crystal  system  method  remark  result
gas-phase reaction BiMe2(SH) → BiMe2 + SH  -  ωB97M-V//PBE0-D3(BJ)  not checked against measurements  enthalpy of bond dissociation at 298 K 245.2 kJ mol⁻¹; reaction Gibbs energy, ΔrG, at T = 298 K and p = 1 bar 203 kJ mol⁻¹; reaction Gibbs energy, ΔrG, at T = 500 K and p = 1 bar 174 kJ mol⁻¹; reaction Gibbs energy, ΔrG, at T = 700 K and p = 1 bar 145 kJ mol⁻¹
the gas-phase reaction SnCl3(OCH2CF3) → SnCl3 + OCH2CF3  -  CCSD(T)//PBE0-D3(BJ)  not checked against measurements  enthalpy of bond dissociation at 298 K 320.0 kJ mol⁻¹
gas-phase reaction SnBr2 → SnBr + Br  -  ωB97M(2)//PBE0-D3(BJ)  spin-orbit coupling is treated only roughly  enthalpy of bond dissociation at 298 K 322.3 kJ mol⁻¹
the gas-phase reaction AlMe2(nPr) → AlMe2 + nPr  -  ωB97M(2)//PBE0-D3(BJ)  not checked against measurements  enthalpy of bond dissociation at 298 K 331.7 kJ mol⁻¹
gas-phase reaction TaEt3 → TaEt2 + Et  -  r2SCAN-D4//PBE0-D3(BJ)  a ground state's spin is unsure  enthalpy of bond dissociation at 298 K 258.4 kJ mol⁻¹
gas-phase reaction PCl2Br → PCl2 + Br  -  r2SCAN-D4//PBE0-D3(BJ)  -  enthalpy of bond dissociation at 298 K 254.1 kJ mol⁻¹
gas-phase reaction Hf(OMe)3(SH) → Hf(OMe)3 + SH  -  r2SCAN-D4//PBE0-D3(BJ)  not checked against measurements  enthalpy of bond dissociation at 298 K 390.0 kJ mol⁻¹
gas-phase reaction SbCl2(OMe) → SbCl2 + OMe  -  ωB97M-V//PBE0-D3(BJ)  not checked against measurements  enthalpy of bond dissociation at 298 K 298.0 kJ mol⁻¹; reaction Gibbs energy, ΔrG, at T = 298 K and p = 1 bar 248 kJ mol⁻¹; reaction Gibbs energy, ΔrG, at T = 500 K and p = 1 bar 213 kJ mol⁻¹; reaction Gibbs energy, ΔrG, at T = 700 K and p = 1 bar 179 kJ mol⁻¹
gas-phase reaction Ti(NMe2)3(OtBu) → Ti(NMe2)2(OtBu) + NMe2  -  PBE0-D3(BJ)  not checked against measurements  enthalpy of bond dissociation at 298 K 308.4 kJ mol⁻¹; ΔS_rxn at 298 K and 1 bar 199 J/(mol K)
gas-phase reaction Co(dmae)3 → Co(dmae)2 + dmae  dmae: 2-dimethylaminoethoxo  ωB97M-V//PBE0-D3(BJ)  not checked against measurements; a ground state's spin is unsure  enthalpy of bond dissociation at 298 K 152.6 kJ mol⁻¹; reaction Gibbs energy, ΔrG, at T = 298 K and p = 1 bar 93 kJ mol⁻¹; reaction Gibbs energy, ΔrG, at T = 500 K and p = 1 bar 50 kJ mol⁻¹; reaction Gibbs energy, ΔrG, at T = 700 K and p = 1 bar 7 kJ mol⁻¹
gas-phase reaction Mo(OtBu)6 → Mo(OtBu)5 + OtBu  -  r2SCAN-D4//PBE0-D3(BJ)  not checked against measurements  enthalpy of bond dissociation at 298 K 220.8 kJ mol⁻¹
gas-phase reaction Ca(thd)2 → Ca(thd) + thd  thd: 2,2,6,6-tetramethyl-3,5-heptanedionato  ωB97M-V//PBE0-D3(BJ)  not checked against measurements  enthalpy of bond dissociation at 298 K 528.4 kJ mol⁻¹; reaction Gibbs energy, ΔrG, at T = 298 K and p = 1 bar 461 kJ mol⁻¹; reaction Gibbs energy, ΔrG, at T = 500 K and p = 1 bar 413 kJ mol⁻¹; reaction Gibbs energy, ΔrG, at T = 700 K and p = 1 bar 364 kJ mol⁻¹
gas-phase reaction GeMe3(NEtMe) → GeMe3 + NEtMe  -  r2SCAN-D4//PBE0-D3(BJ)  not checked against measurements  enthalpy of bond dissociation at 298 K 282.7 kJ mol⁻¹
gas-phase reaction LaCp3(CO) → LaCp3 + CO  -  CCSD(T)//PBE0-D3(BJ)  not checked against measurements  enthalpy of bond dissociation at 298 K 38.1 kJ mol⁻¹
gas-phase reaction ZnEt2(OMe2) → ZnEt2 + Me2O  -  ωB97M(2)//PBE0-D3(BJ)  not checked against measurements; a ligand is only loosely held  enthalpy of bond dissociation at 298 K 28.6 kJ mol⁻¹
gas-phase reaction YPhCl2 → YCl2 + Ph  -  ωB97M(2)//PBE0-D3(BJ)  not checked against measurements  enthalpy of bond dissociation at 298 K 333.7 kJ mol⁻¹
gas-phase reaction HfCl3(NiPr2) → HfCl3 + NiPr2  -  PBE0-D3(BJ)  not checked against measurements  enthalpy of bond dissociation at 298 K 395.4 kJ mol⁻¹; ΔS_rxn at 298 K and 1 bar 197 J/(mol K)
gas-phase reaction SiF3(OH) → SiF3 + OH  -  r2SCAN-D4//PBE0-D3(BJ)  not checked against measurements  enthalpy of bond dissociation at 298 K 555.9 kJ mol⁻¹
gas-phase reaction CoCp(chd) → Co(chd) + Cp  chd: 1,3-cyclohexadiene  CCSD(T)//PBE0-D3(BJ)  not checked against measurements; a ground state's spin is unsure; a large T1 diagnostic  enthalpy of bond dissociation at 298 K 501.2 kJ mol⁻¹
the gas-phase reaction FeBr2 → FeBr + Br  -  ωB97M-V//PBE0-D3(BJ)  unsure, as CCSD(T) disagrees; a ground state's spin is unsure  enthalpy of bond dissociation at 298 K 381.6 kJ mol⁻¹; reaction Gibbs energy, ΔrG, at T = 298 K and p = 1 bar 344 kJ mol⁻¹; reaction Gibbs energy, ΔrG, at T = 500 K and p = 1 bar 318 kJ mol⁻¹; reaction Gibbs energy, ΔrG, at T = 700 K and p = 1 bar 291 kJ mol⁻¹
gas-phase reaction BMe2(OSiH3) → BMe2 + OSiH3  -  r2SCAN-D4//PBE0-D3(BJ)  not checked against measurements  enthalpy of bond dissociation at 298 K 589.3 kJ mol⁻¹
the gas-phase reaction InH2(OEt) → InH2 + OEt  -  CCSD(T)//PBE0-D3(BJ)  not checked against measurements  enthalpy of bond dissociation at 298 K 336.1 kJ mol⁻¹
the gas-phase reaction GeH3I → GeH2I + H  -  ωB97M(2)//PBE0-D3(BJ)  -  enthalpy of bond dissociation at 298 K 343.0 kJ mol⁻¹
the gas-phase reaction Ga(acnac) → Ga + acnac  acnac: 4-methylamino-3-penten-2-onato  PBE0-D3(BJ)  not checked against measurements  enthalpy of bond dissociation at 298 K 390.5 kJ mol⁻¹; ΔS_rxn at 298 K and 1 bar 149 J/(mol K)